Relaxed structures from a DFT study of W on Al's site in InAl3P4 (P-43m)

They can include metastable forms and reference structures, such as a clean host or a free molecule. Learned potentials proposed many of the starting structures, and made any amorphous part.

A periodic cell (Al35In12P48W, charge +2, atomic moments summing to 0.8 μB), relaxed in r2SCAN:
96
Lattice="5.5794 11.1589 5.5794 5.5794 5.5794 -11.1589 -5.5794 11.1589 -5.5794" pbc="T T T"
P 1.474 18.231 -15.237
Al 2.827 16.699 -13.899
P 4.11 12.6 -12.609
P 1.452 15.267 -12.612
Al 2.796 13.944 -11.141
In 0.051 16.726 -11.13
Al 2.829 19.486 -11.117
P 4.129 9.659 -9.656
P 1.452 12.613 -9.7
P 7.041 12.63 -9.69
P -1.462 15.294 -9.725
P 4.126 15.287 -9.704
P 1.46 18.202 -9.681
P 4.134 20.864 -9.707
W 5.585 8.362 -8.365
Al 0.005 13.966 -8.368
Al 5.584 13.97 -8.366
Al 2.802 16.732 -8.354
Al 5.581 19.518 -8.368
Al 2.794 22.297 -8.363
Al 5.581 25.085 -8.37
Al 2.763 11.191 -8.327
Al 0.003 19.528 -8.344
P 4.114 7.069 -7.078
P 7.039 9.663 -7.074
P 1.45 9.703 -7.032
P -1.461 12.619 -7.042
P 4.123 12.635 -7.043
P 1.454 15.288 -7.029
P 7.04 15.289 -7.031
P 4.115 18.207 -7.033
P 1.456 20.861 -7.028
P 7.028 20.863 -7.027
P 4.113 23.776 -7.044
Al -2.787 8.366 -5.572
In 0.006 11.18 -5.57
In 5.529 11.192 -5.556
Al 8.366 13.939 -5.595
Al -2.755 13.999 -5.618
Al 2.789 13.963 -5.57
In 5.568 16.74 -5.592
In 11.108 16.731 -5.603
In 0.011 16.762 -5.581
Al 2.784 19.53 -5.57
Al 8.334 19.487 -5.614
In 5.565 22.322 -5.58
Al 2.761 8.412 -5.54
P 1.452 7.026 -4.134
P -1.448 9.704 -4.125
P 4.135 9.698 -4.113
P 1.47 12.617 -4.122
P 7.054 12.596 -4.131
P -1.44 15.281 -4.126
P 4.133 15.289 -4.126
P 9.71 15.267 -4.127
P 1.462 18.197 -4.107
P 7.027 18.2 -4.118
P 4.122 20.866 -4.123
Al 2.796 5.59 -2.796
Al 0.011 8.369 -2.783
Al 2.79 11.161 -2.78
Al 0.021 13.949 -2.789
Al 5.575 13.94 -2.801
Al 2.791 16.73 -2.787
Al 8.337 16.698 -2.839
Al -2.754 16.766 -2.829
Al 0.003 19.536 -2.788
Al 5.563 19.533 -2.787
Al 2.787 22.318 -2.796
P 1.449 4.126 -1.467
P 4.113 7.039 -1.455
P 1.458 9.703 -1.453
P -1.446 12.62 -1.46
P 4.127 12.614 -1.462
P 1.459 15.281 -1.453
P 7.032 15.283 -1.464
P -1.451 18.193 -1.456
P 4.113 18.202 -1.462
P 1.461 20.882 -1.431
In 0.053 5.617 -0.019
Al 2.8 8.382 0.003
In 0.014 11.16 0.011
In 5.58 11.163 0
Al 2.796 13.946 -0.007
Al 8.362 13.944 -0.012
In 0.015 16.74 -0.002
In 5.562 16.738 -0.015
P 4.131 9.709 1.461
P 1.464 12.624 1.456
P 7.042 12.618 1.456
P 4.123 15.282 1.45
P 1.467 18.194 1.462
Al 2.782 11.153 2.778
Al 5.582 13.952 2.765
Al 2.785 16.719 2.786
P 4.122 12.63 4.103

A periodic cell (Al17In6P24W, charge +3), relaxed in HSE06 with forces of up to 0.15 eV/Å left:
48
Lattice="-5.5794 -5.5794 5.5794 -5.5794 5.5794 5.5794 -5.5794 0 -11.1589" pbc="T T T"
P -6.989 1.513 -7.086
Al -8.338 -2.714 -5.631
In -11.113 0.036 -5.624
In -5.495 -0.033 -5.536
Al -8.401 2.865 -5.528
P -9.76 -4.063 -4.066
P -12.597 -1.492 -4.074
P -7.039 -1.453 -4.128
P -9.705 1.461 -4.136
P -12.613 4.103 -4.124
W -11.162 -2.767 -2.785
Al -2.788 -0.017 -2.79
Al -8.319 0.058 -2.848
Al -11.158 2.794 -2.791
Al -5.582 2.784 -2.753
Al -14.003 0.057 -2.731
P -7.026 -4.106 -1.474
P -9.725 -1.492 -1.501
P -4.114 -1.466 -1.463
P -9.707 4.102 -1.454
P -7.029 1.435 -1.439
P -12.618 1.468 -1.447
Al -8.32 -2.855 0.05
In -11.209 0.04 0.042
In -5.558 -0.018 -0.008
In -0.088 -0.037 -0.048
Al -8.353 2.775 0.005
P -7.031 -1.448 1.439
P -9.674 1.432 1.446
P -9.708 -4.11 1.481
P -12.608 -1.448 1.479
P -4.137 1.472 1.474
P -7.045 4.115 1.458
Al -2.824 -0.037 2.709
Al -5.579 -2.794 2.753
Al -8.37 -0.032 2.79
Al -11.126 2.782 2.774
Al -5.617 2.782 2.803
Al -13.916 -0.037 2.871
P -7.033 -4.106 4.101
P -4.132 -1.45 4.105
P -9.708 -1.449 4.138
P -7.066 1.43 4.136
P -4.127 4.124 4.128
Al -8.422 -2.854 5.532
In -11.179 -0.016 5.582
Al -8.387 2.776 5.575
P -9.712 1.437 7.019

A periodic cell (Al17In6P24W, charge +2, net moment 1 μB), relaxed in HSE06 with forces of up to 0.14 eV/Å left:
48
Lattice="-5.5794 -5.5794 5.5794 -5.5794 5.5794 5.5794 -5.5794 0 -11.1589" pbc="T T T"
P -7.045 1.497 -7.082
Al -8.346 -2.744 -5.621
In -11.123 0 -5.596
In -5.51 -0.009 -5.573
Al -8.39 2.841 -5.545
P -9.698 -4.075 -4.074
P -12.639 -1.496 -4.072
P -7.03 -1.442 -4.15
P -9.706 1.46 -4.138
W -11.162 -2.782 -2.787
Al -8.329 0.044 -2.841
Al -2.79 -0.022 -2.792
Al -11.153 2.793 -2.795
Al -5.569 2.78 -2.771
Al -13.988 0.042 -2.744
P -7.016 -4.121 -1.47
P -9.68 -1.496 -1.513
P -4.12 -1.473 -1.464
P -7.026 1.442 -1.456
P -12.608 1.465 -1.456
P -9.694 4.104 -1.458
Al -8.33 -2.84 0.025
In -11.195 0.003 0.006
In -5.57 -0.019 -0.012
In -0.062 -0.01 -0.019
Al -8.353 2.771 0
P -7.033 -1.46 1.441
P -9.686 1.421 1.432
P -9.697 -4.121 1.466
P -12.603 -1.46 1.471
P -4.137 1.458 1.462
P -7.038 4.113 1.455
Al -2.813 -0.029 2.732
Al -5.583 -2.797 2.766
Al -13.92 -0.027 2.837
Al -8.364 -0.026 2.784
Al -11.137 2.78 2.763
Al -5.604 2.776 2.802
P -7.036 -4.12 4.104
P -9.696 -1.458 4.126
P -4.127 -1.459 4.107
P -7.052 1.423 4.144
P -4.136 4.131 4.137
Al -8.404 -2.841 5.545
In -11.162 -0.019 5.579
Al -8.383 2.773 5.576
P -9.71 1.441 7.029
P -7.034 4.105 7.031

A periodic cell (Al17In6P24W, charge +1, net moment 2 μB), relaxed in HSE06:
48
Lattice="-5.5794 -5.5794 5.5794 -5.5794 5.5794 5.5794 -5.5794 0 -11.1589" pbc="T T T"
P -7.047 1.464 -7.043
Al -8.355 -2.758 -5.6
In -5.55 -0.007 -5.573
Al -8.386 2.822 -5.557
P -9.701 -4.111 -4.11
P -12.63 -1.464 -4.106
P -7.032 -1.451 -4.128
P -9.709 1.46 -4.131
W -11.163 -2.785 -2.785
Al -13.976 0.029 -2.76
Al -8.346 0.031 -2.82
Al -2.79 -0.007 -2.79
Al -11.16 2.791 -2.789
Al -5.577 2.788 -2.785
P -7.025 -4.123 -1.457
P -9.689 -1.466 -1.472
P -4.121 -1.461 -1.456
P -7.029 1.452 -1.455
P -9.703 4.115 -1.455
P -12.614 1.462 -1.45
Al -8.347 -2.819 0.02
In -11.171 0.008 0.006
In -5.579 -0.012 -0.005
In -0.03 -0.005 -0.009
Al -8.365 2.781 -0.001
P -9.702 -4.124 1.462
P -7.038 -1.457 1.455
P -12.61 -1.45 1.461
P -9.697 1.446 1.451
P -4.137 1.456 1.458
P -7.04 4.12 1.453
Al -5.584 -2.791 2.784
Al -13.933 -0.014 2.822
Al -8.37 -0.009 2.789
Al -2.808 -0.016 2.756
Al -11.148 2.788 2.785
Al -5.595 2.788 2.792
P -7.04 -4.121 4.117
P -9.701 -1.458 4.123
P -4.131 -1.45 4.121
P -7.045 1.448 4.129
P -4.132 4.126 4.129
Al -8.393 -2.819 5.562
In -11.159 -0.011 5.58
In -5.571 0.008 5.569
Al -8.376 2.783 5.582
P -9.711 1.452 7.035
P -7.035 4.116 7.034

A periodic cell (Al17In6P24W, charge -1), relaxed in HSE06 with forces of up to 0.19 eV/Å left:
48
Lattice="-5.5794 -5.5794 5.5794 -5.5794 5.5794 5.5794 -5.5794 0 -11.1589" pbc="T T T"
Al -8.377 0.008 -8.339
P -9.712 -1.448 -7.014
P -7.051 1.489 -7.031
In -11.142 -5.565 -5.555
Al -8.359 -2.789 -5.575
In -5.616 0.012 -5.585
Al -8.397 2.788 -5.564
P -9.705 -4.09 -4.106
P -12.613 -1.466 -4.085
P -7.041 -1.449 -4.1
P -9.725 1.46 -4.103
W -11.168 -2.797 -2.78
Al -5.597 -2.784 -2.769
Al -8.378 0.016 -2.769
Al -2.8 0.017 -2.779
Al -11.168 2.803 -2.779
P -9.723 -1.467 -1.474
P -12.615 1.461 -1.459
P -7.035 1.483 -1.453
P -7.046 -4.125 -1.434
P -4.137 -1.444 -1.442
P -9.709 4.138 -1.447
Al -8.385 -2.769 0.005
In -11.148 -0.002 -0.006
In -5.601 0.009 0.01
Al -8.382 2.805 0.006
P -9.708 -4.123 1.453
P -12.623 -1.45 1.454
P -7.053 -1.449 1.475
P -1.468 -1.444 1.467
P -9.716 1.476 1.472
P -4.132 1.454 1.457
P -7.041 4.141 1.46
Al -11.16 -2.777 2.778
Al -5.598 -2.772 2.82
Al -13.956 0.008 2.779
Al -8.379 0.02 2.801
Al -5.581 2.799 2.786
P -7.048 -4.121 4.143
P -9.703 -1.456 4.122
P -7.041 1.48 4.126
P -4.138 4.13 4.123
Al -8.371 -2.771 5.597
In -11.152 0.008 5.584
In -5.609 -0.002 5.6
Al -8.377 2.803 5.595
P -9.726 1.483 7.054
Al -8.38 0.013 8.366

A periodic cell (Al17In6P24W, charge -2, net moment 1 μB), relaxed in HSE06:
48
Lattice="-5.5794 -5.5794 5.5794 -5.5794 5.5794 5.5794 -5.5794 0 -11.1589" pbc="T T T"
P -7.05 -1.43 -9.676
Al -8.395 0.018 -8.321
P -9.71 -1.462 -6.997
P -7.069 1.496 -7.043
Al -8.352 -2.799 -5.551
In -5.623 0.026 -5.604
Al -8.405 2.779 -5.589
In -11.132 -5.55 -5.537
In -11.191 -0.028 -5.526
P -9.688 -4.081 -4.093
P -12.632 -1.488 -4.074
P -7.026 -1.448 -4.101
P -9.715 1.457 -4.099
W -11.17 -2.804 -2.78
Al -5.585 -2.78 -2.776
Al -8.382 -0.006 -2.764
Al -2.8 0.025 -2.78
Al -11.17 2.789 -2.78
P -9.705 -1.492 -1.487
P -12.622 1.456 -1.46
P -7.046 1.491 -1.457
P -9.707 4.148 -1.463
P -7.027 -4.123 -1.439
P -4.134 -1.437 -1.439
Al -8.372 -2.765 -0.007
In -11.14 -0.03 -0.038
In -5.609 0.018 0.007
Al -8.393 2.816 0
P -9.706 -4.117 1.447
P -12.627 -1.461 1.436
P -7.049 -1.444 1.483
P -9.722 1.473 1.459
P -4.15 1.458 1.463
P -7.044 4.145 1.458
Al -11.165 -2.774 2.771
Al -5.596 -2.774 2.827
Al -13.939 0.017 2.763
Al -8.378 0.034 2.799
Al -5.593 2.8 2.795
P -9.706 -1.448 4.114
P -7.035 1.472 4.14
P -4.152 4.13 4.12
P -7.055 -4.116 4.151
Al -8.384 -2.766 5.608
In -11.143 0.015 5.588
Al -8.364 2.815 5.601
P -9.714 1.492 7.055
Al -8.376 -0.004 8.361

A periodic cell (Al17In6P24W, charge -3), relaxed in HSE06:
48
Lattice="-5.5794 -5.5794 5.5794 -5.5794 5.5794 5.5794 -5.5794 0 -11.1589" pbc="T T T"
P -7.037 -1.443 -9.671
Al -8.387 0.006 -8.313
P -7.059 1.486 -7.057
P -9.688 -1.484 -6.981
In -5.611 0.016 -5.617
Al -8.399 2.75 -5.607
In -11.11 -5.557 -5.521
Al -8.327 -2.826 -5.537
In -11.182 -0.063 -5.503
P -9.658 -4.094 -4.079
P -12.627 -1.527 -4.054
P -6.996 -1.471 -4.101
P -9.694 1.429 -4.097
W -11.148 -2.829 -2.778
Al -8.358 -0.035 -2.764
Al -2.782 0.009 -2.779
Al -11.154 2.762 -2.781
P -9.671 -1.527 -1.501
P -12.605 1.428 -1.458
P -7.029 1.476 -1.457
P -9.689 4.131 -1.466
P -7.002 -4.137 -1.443
P -4.114 -1.451 -1.434
In -11.117 -0.069 -0.054
Al -8.348 -2.786 -0.012
In -5.595 0.003 0.011
Al -8.376 2.802 -0.001
P -9.688 -4.135 1.445
P -12.62 -1.486 1.421
P -7.031 -1.46 1.49
P -4.139 1.444 1.468
P -9.71 1.454 1.452
P -7.025 4.132 1.456
Al -11.152 -2.787 2.766
Al -5.574 -2.791 2.834
Al -13.914 0 2.762
Al -8.361 0.027 2.798
Al -11.137 2.782 2.805
Al -5.583 2.78 2.799
P -9.69 -1.463 4.107
P -7.011 1.449 4.147
P -4.148 4.112 4.12
P -7.039 -4.133 4.157
Al -8.372 -2.784 5.617
In -11.122 0.001 5.586
Al -8.341 2.798 5.604
P -9.696 1.477 7.056
Al -8.361 -0.03 8.363

A periodic cell (Al17In6P24W, charge -1, net moment 2 μB), relaxed in HSE06:
48
Lattice="-5.5794 -5.5794 5.5794 -5.5794 5.5794 5.5794 -5.5794 0 -11.1589" pbc="T T T"
P -7.043 -1.442 -9.687
P -7.082 1.478 -7.05
P -9.716 -1.472 -7.006
Al -8.344 -2.799 -5.573
In -5.607 0.016 -5.614
Al -8.398 2.78 -5.586
In -11.133 -5.563 -5.545
In -11.19 -0.032 -5.543
P -9.659 -4.102 -4.105
P -7.015 -1.462 -4.12
P -9.71 1.445 -4.115
W -11.162 -2.798 -2.791
Al -8.349 -0.002 -2.791
Al -2.791 0.011 -2.79
Al -11.161 2.783 -2.79
P -7.017 -4.13 -1.456
P -9.657 -1.488 -1.487
P -4.12 -1.449 -1.451
P -12.61 1.446 -1.463
P -7.03 1.478 -1.466
P -9.699 4.136 -1.47
Al -8.353 -2.794 -0.006
In -11.127 -0.034 -0.042
In -5.595 0.004 -0.007
Al -8.38 2.801 -0.01
P -9.701 -4.132 1.435
P -12.603 -1.47 1.426
P -9.707 1.457 1.447
P -7.039 -1.451 1.465
P -4.144 1.45 1.458
P -7.04 4.132 1.451
Al -11.151 -2.787 2.766
Al -5.593 -2.786 2.812
Al -13.917 -0.004 2.767
Al -8.371 0.015 2.79
Al -2.824 -0.002 2.815
Al -11.148 2.789 2.79
Al -5.594 2.789 2.79
P -7.041 -4.131 4.144
P -9.703 -1.454 4.113
P -7.036 1.458 4.133
P -4.147 4.118 4.12
Al -8.388 -2.793 5.587
In -11.143 0.004 5.584
Al -8.362 2.801 5.592
P -9.713 1.479 7.047
P -7.083 -1.483 7.064
Al -8.392 -0.001 8.37

A periodic cell (Al17In6P24W, charge -2, net moment 3 μB), relaxed in HSE06:
48
Lattice="-5.5794 -5.5794 5.5794 -5.5794 5.5794 5.5794 -5.5794 0 -11.1589" pbc="T T T"
P -7.035 -1.423 -9.68
Al -8.375 0.045 -8.337
P -9.689 -1.454 -7.019
P -7.082 1.512 -7.005
Al -8.349 -2.81 -5.58
In -5.638 0.034 -5.588
Al -8.407 2.772 -5.558
In -11.113 -5.544 -5.548
P -9.68 -4.056 -4.124
P -7.044 -1.466 -4.102
P -9.732 1.432 -4.101
W -11.175 -2.776 -2.778
Al -5.593 -2.778 -2.771
Al -8.397 -0.029 -2.761
Al -2.798 0.017 -2.779
Al -11.168 2.778 -2.779
P -12.604 1.432 -1.46
P -7.059 1.484 -1.458
P -9.722 4.158 -1.458
P -7.038 -4.11 -1.426
P -9.667 -1.515 -1.424
P -4.136 -1.436 -1.436
Al -8.368 -2.776 0.043
In -11.129 -0.047 -0.013
In -5.609 0.025 0.006
Al -8.401 2.821 -0.003
P -4.14 1.472 1.45
P -9.722 -4.126 1.468
P -12.644 -1.448 1.456
P -7.028 -1.432 1.5
P -9.72 1.483 1.467
P -7.044 4.145 1.454
Al -11.185 -2.769 2.773
Al -5.575 -2.77 2.825
Al -13.963 0.048 2.774
Al -8.377 0.039 2.801
Al -5.588 2.805 2.792
P -7.035 -4.126 4.134
P -9.73 -1.435 4.099
P -7.036 1.484 4.136
P -4.134 4.115 4.121
Al -8.39 -2.779 5.556
In -11.145 0.024 5.591
In -5.616 -0.048 5.605
Al -8.357 2.823 5.603
P -7.089 -1.507 7.013
P -9.699 1.485 7.057
Al -8.361 -0.028 8.357

A periodic cell (Al17In6P24W, charge -2, net moment 5 μB), relaxed in HSE06:
48
Lattice="-5.5794 -5.5794 5.5794 -5.5794 5.5794 5.5794 -5.5794 0 -11.1589" pbc="T T T"
P -7.046 -1.44 -9.685
Al -8.387 0.005 -8.329
P -9.723 -1.474 -7.01
P -7.113 1.44 -7.002
Al -8.367 -2.803 -5.555
In -5.621 0.025 -5.603
Al -8.389 2.777 -5.582
In -11.135 -5.555 -5.538
In -11.18 -0.027 -5.537
P -9.648 -4.136 -4.135
P -7.042 -1.446 -4.096
P -9.722 1.461 -4.107
W -11.172 -2.787 -2.776
Al -5.601 -2.779 -2.771
Al -8.387 0.011 -2.762
Al -2.799 0.014 -2.779
Al -11.167 2.785 -2.78
P -12.615 1.464 -1.455
P -7.03 1.497 -1.455
P -9.71 4.139 -1.452
P -7.047 -4.122 -1.44
P -9.643 -1.43 -1.421
P -4.139 -1.438 -1.439
Al -8.378 -2.764 0.012
In -11.154 -0.026 -0.03
In -5.603 0.022 0.011
Al -8.391 2.805 0.006
P -12.611 -1.47 1.449
P -9.711 -4.131 1.451
P -7.039 -1.433 1.489
P -9.73 1.475 1.469
P -4.133 1.459 1.461
P -7.04 4.144 1.455
Al -11.154 -2.774 2.774
Al -5.603 -2.775 2.824
Al -13.951 0.006 2.767
Al -8.378 0.04 2.8
Al -5.582 2.802 2.791
P -7.045 -4.13 4.148
P -9.717 -1.435 4.111
P -7.029 1.477 4.132
P -4.137 4.131 4.117
Al -8.377 -2.764 5.588
In -11.153 0.023 5.585
Al -8.367 2.808 5.594
P -7.109 -1.428 7.017
P -9.725 1.495 7.055
Al -8.369 0.008 8.361

A periodic cell (Al17In6P24W, net moment 1 μB), relaxed in HSE06:
48
Lattice="-5.5794 -5.5794 5.5794 -5.5794 5.5794 5.5794 -5.5794 0 -11.1589" pbc="T T T"
P -7.044 1.462 -7.047
Al -8.356 -2.785 -5.594
In -11.154 -0.014 -5.572
In -5.563 0 -5.595
Al -8.378 2.793 -5.571
P -9.695 -4.116 -4.117
P -12.625 -1.473 -4.107
P -7.027 -1.45 -4.136
P -9.704 1.452 -4.126
W -11.16 -2.795 -2.791
Al -8.352 0.014 -2.799
Al -2.787 -0.009 -2.793
Al -11.157 2.786 -2.795
P -7.025 -4.135 -1.459
P -9.689 -1.474 -1.48
P -4.123 -1.466 -1.461
P -12.61 1.457 -1.463
P -7.022 1.461 -1.465
P -9.696 4.115 -1.463
Al -8.354 -2.802 0.001
In -11.161 -0.014 -0.019
In -5.582 -0.01 -0.008
In -0.01 -0.002 0.004
Al -8.367 2.781 -0.007
P -9.69 -4.132 1.449
P -12.603 -1.465 1.449
P -9.705 1.443 1.444
P -7.037 -1.461 1.456
P -4.132 1.444 1.453
P -7.032 4.114 1.452
Al -11.145 -2.796 2.778
Al -5.59 -2.796 2.792
Al -13.934 -0.013 2.784
Al -8.368 -0.004 2.784
Al -2.803 -0.014 2.789
Al -11.158 2.784 2.779
Al -5.58 2.782 2.793
P -7.044 -4.131 4.125
P -9.697 -1.461 4.115
P -4.133 -1.467 4.124
P -7.034 1.442 4.128
P -4.127 4.127 4.126
Al -8.381 -2.802 5.573
In -11.151 -0.01 5.578
Al -8.368 2.783 5.58
P -9.712 1.461 7.036
P -7.039 4.118 7.036
Al -8.382 0.013 8.37

A periodic cell (Al17In6P24W, net moment 3 μB), relaxed in HSE06:
48
Lattice="-5.5794 -5.5794 5.5794 -5.5794 5.5794 5.5794 -5.5794 0 -11.1589" pbc="T T T"
P -7.042 -1.445 -9.689
P -9.709 -1.48 -7.012
P -7.116 1.462 -7.042
Al -8.317 -2.787 -5.589
In -5.564 0.029 -5.624
Al -8.419 2.793 -5.574
In -11.168 -5.55 -5.547
In -11.168 -0.038 -5.55
P -9.625 -4.114 -4.12
P -6.992 -1.439 -4.148
P -9.713 1.436 -4.115
W -11.162 -2.807 -2.792
Al -8.327 0.006 -2.813
Al -2.787 -0.006 -2.793
Al -11.158 2.783 -2.794
P -6.996 -4.139 -1.459
P -9.626 -1.48 -1.484
P -4.117 -1.462 -1.457
P -12.602 1.44 -1.47
P -7.026 1.468 -1.468
P -9.691 4.13 -1.478
Al -8.322 -2.809 -0.001
In -11.143 -0.039 -0.043
In -5.595 -0.014 -0.017
Al -8.374 2.789 -0.011
P -9.685 -4.128 1.438
P -12.605 -1.476 1.425
P -9.705 1.435 1.432
P -7.037 4.12 1.447
P -7.029 -1.458 1.465
P -4.161 1.442 1.452
Al -11.148 -2.796 2.766
Al -5.589 -2.796 2.804
Al -13.898 -0.013 2.785
Al -8.368 0.001 2.785
Al -2.839 -0.014 2.788
Al -11.141 2.785 2.774
Al -5.597 2.786 2.798
P -7.05 -4.125 4.136
P -9.705 -1.461 4.105
P -7.033 1.435 4.14
P -4.161 4.137 4.138
Al -8.413 -2.807 5.575
In -11.137 -0.013 5.585
Al -8.36 2.791 5.584
P -9.709 1.47 7.04
P -7.109 -1.474 7.053
Al -8.407 0.008 8.385

A periodic cell (Al17In6P24W, charge +3), relaxed in DD-RSH-CAM with forces of up to 0.16 eV/Å left:
48
Lattice="-5.5794 -5.5794 5.5794 -5.5794 5.5794 5.5794 -5.5794 0 -11.1589" pbc="T T T"
P -6.993 1.518 -7.091
Al -8.338 -2.713 -5.631
In -11.115 0.033 -5.621
In -5.498 -0.031 -5.539
Al -8.401 2.866 -5.528
P -9.756 -4.057 -4.061
P -12.602 -1.496 -4.069
P -7.042 -1.455 -4.126
P -9.703 1.464 -4.135
W -11.163 -2.765 -2.786
Al -2.788 -0.018 -2.789
Al -8.32 0.059 -2.848
Al -11.158 2.794 -2.791
Al -5.582 2.784 -2.753
Al -14.003 0.058 -2.73
P -7.029 -4.103 -1.476
P -9.72 -1.496 -1.507
P -4.111 -1.469 -1.465
P -9.705 4.099 -1.456
P -7.03 1.436 -1.44
P -12.619 1.47 -1.448
In -11.207 0.037 0.039
In -5.557 -0.018 -0.008
In -0.084 -0.034 -0.045
Al -8.353 2.775 0.005
Al -8.321 -2.855 0.05
P -7.033 -1.45 1.441
P -9.671 1.433 1.448
P -9.707 -4.109 1.483
P -12.61 -1.449 1.481
P -4.133 1.475 1.477
P -7.048 4.113 1.46
Al -2.824 -0.038 2.709
Al -5.579 -2.794 2.753
Al -8.37 -0.033 2.79
Al -11.126 2.782 2.774
Al -5.618 2.782 2.804
Al -13.916 -0.038 2.872
P -7.034 -4.105 4.099
P -9.706 -1.452 4.135
P -4.131 -1.452 4.102
P -7.069 1.432 4.135
P -4.124 4.121 4.126
Al -8.422 -2.854 5.531
In -11.18 -0.016 5.581
Al -8.386 2.776 5.575
P -9.71 1.439 7.02
P -7.035 4.1 7.036

A periodic cell (Al17In6P24W, charge +2, net moment 1 μB), relaxed in DD-RSH-CAM with forces of up to 0.14 eV/Å left:
48
Lattice="-5.5794 -5.5794 5.5794 -5.5794 5.5794 5.5794 -5.5794 0 -11.1589" pbc="T T T"
P -7.052 1.501 -7.086
Al -8.345 -2.743 -5.623
In -11.126 -0.003 -5.593
In -5.513 -0.007 -5.576
Al -8.39 2.842 -5.544
P -9.692 -4.07 -4.069
P -12.647 -1.5 -4.068
P -7.033 -1.444 -4.147
P -9.705 1.462 -4.136
W -11.163 -2.782 -2.787
Al -8.329 0.045 -2.842
Al -2.79 -0.022 -2.792
Al -11.153 2.793 -2.795
Al -5.569 2.78 -2.771
Al -13.988 0.043 -2.742
P -7.019 -4.119 -1.472
P -9.673 -1.5 -1.518
P -4.117 -1.476 -1.467
P -7.027 1.444 -1.458
P -12.609 1.467 -1.457
P -9.693 4.101 -1.46
Al -8.33 -2.84 0.026
In -11.192 0 0.003
In -5.569 -0.019 -0.012
In -0.058 -0.008 -0.016
Al -8.353 2.77 0
P -7.034 -1.462 1.444
P -9.684 1.422 1.434
P -9.695 -4.12 1.468
P -12.605 -1.461 1.473
P -4.134 1.461 1.464
P -7.041 4.11 1.457
Al -2.813 -0.03 2.731
Al -5.583 -2.797 2.766
Al -13.92 -0.028 2.839
Al -8.364 -0.027 2.784
Al -11.137 2.78 2.763
Al -5.605 2.776 2.803
P -7.038 -4.119 4.103
P -9.695 -1.46 4.123
P -4.126 -1.46 4.104
P -7.055 1.424 4.142
P -4.133 4.128 4.134
Al -8.404 -2.841 5.543
In -11.162 -0.019 5.579
Al -8.382 2.773 5.577
P -9.709 1.443 7.031
P -7.035 4.103 7.032

A periodic cell (Al17In6P24W, charge +1, net moment 2 μB), relaxed in DD-RSH-CAM:
48
Lattice="-5.5794 -5.5794 5.5794 -5.5794 5.5794 5.5794 -5.5794 0 -11.1589" pbc="T T T"
P -7.052 1.465 -7.044
Al -8.354 -2.757 -5.6
In -5.55 -0.006 -5.574
Al -8.387 2.822 -5.556
P -9.696 -4.11 -4.109
P -7.034 -1.452 -4.126
P -9.707 1.462 -4.129
W -11.164 -2.785 -2.785
Al -13.977 0.029 -2.759
Al -8.345 0.031 -2.82
Al -2.79 -0.008 -2.79
Al -11.16 2.791 -2.789
Al -5.577 2.787 -2.785
P -7.027 -4.121 -1.459
P -9.684 -1.467 -1.473
P -4.118 -1.464 -1.458
P -12.616 1.464 -1.451
P -7.031 1.454 -1.456
P -9.701 4.112 -1.457
Al -8.346 -2.819 0.02
In -11.17 0.008 0.006
In -5.579 -0.012 -0.006
In -0.03 -0.005 -0.009
Al -8.365 2.781 0
P -9.7 -4.122 1.464
P -12.611 -1.451 1.463
P -7.04 -1.458 1.457
P -9.695 1.448 1.453
P -4.135 1.458 1.46
P -7.043 4.118 1.455
Al -5.584 -2.791 2.784
Al -13.932 -0.014 2.823
Al -8.37 -0.009 2.789
Al -2.809 -0.016 2.756
Al -11.148 2.788 2.785
Al -5.595 2.788 2.792
P -7.042 -4.119 4.116
P -9.699 -1.461 4.12
P -4.129 -1.453 4.119
P -7.048 1.449 4.128
P -4.13 4.124 4.126
Al -8.394 -2.819 5.561
In -11.159 -0.012 5.58
In -5.571 0.007 5.57
Al -8.376 2.783 5.582
P -9.71 1.454 7.036
P -7.037 4.114 7.036
P -7.056 -1.465 7.054

A periodic cell (Al17In6P24W, charge -1), relaxed in DD-RSH-CAM with forces of up to 0.19 eV/Å left:
48
Lattice="-5.5794 -5.5794 5.5794 -5.5794 5.5794 5.5794 -5.5794 0 -11.1589" pbc="T T T"
Al -8.378 0.008 -8.338
P -9.709 -1.451 -7.015
P -7.055 1.491 -7.033
In -11.142 -5.564 -5.554
Al -8.358 -2.789 -5.575
In -5.616 0.013 -5.586
Al -8.398 2.787 -5.564
P -9.701 -4.088 -4.104
P -12.617 -1.468 -4.084
P -7.042 -1.45 -4.099
P -9.723 1.461 -4.101
W -11.168 -2.797 -2.78
Al -5.597 -2.784 -2.769
Al -8.378 0.015 -2.768
Al -2.8 0.017 -2.779
Al -11.169 2.803 -2.779
P -9.719 -1.469 -1.476
P -12.617 1.462 -1.461
P -7.037 1.486 -1.455
P -7.047 -4.123 -1.435
P -4.134 -1.447 -1.445
P -9.707 4.136 -1.449
Al -8.384 -2.768 0.005
In -11.148 -0.003 -0.007
In -5.601 0.008 0.009
Al -8.382 2.805 0.006
P -9.706 -4.121 1.454
P -12.625 -1.452 1.455
P -7.056 -1.451 1.478
P -1.47 -1.445 1.469
P -9.715 1.478 1.473
P -4.131 1.455 1.459
P -7.043 4.139 1.463
Al -11.16 -2.777 2.777
Al -5.598 -2.772 2.821
Al -13.955 0.008 2.779
Al -8.379 0.021 2.801
Al -5.581 2.799 2.786
P -7.051 -4.119 4.142
P -9.7 -1.458 4.118
P -7.042 1.482 4.125
P -4.136 4.128 4.122
Al -8.372 -2.77 5.596
In -11.15 0.007 5.584
In -5.609 -0.003 5.601
Al -8.377 2.803 5.595
P -9.724 1.486 7.056
Al -8.381 0.013 8.365
